## Zn2SSe (space group Pm)
r²SCAN results
unit cell dimension a: 6.764 Å
lattice parameter b: 3.906 Å
lattice parameter c: 12.79 Å

## manganese cobalt germanide (Mn2CoGe) (space group F-43m, cubic), hafnium dopant on a cobalt site, 1-in-8 replacement
GGA-PBEsol results
remark: doubtful: the cells may be in different spin or electronic states, so their differences needn't come from the stated change
spin polarization near the Fermi level: 46.99 %
total spin magnetic moment of the cell: 23.76 μB

## CdGeTeO6 (space group P312, trigonal), (11-20) facet, d_slab = 5.1 Å
mBEEF results
VBM depth below vacuum: 8.0 eV

## francium copper oxide (FrCuO) (space group Cmcm, orthorhombic), (1 0 0) facet, d_slab = 15.2 Å
r2SCAN+D4 results
E_vac − E_CBM: 1.4 eV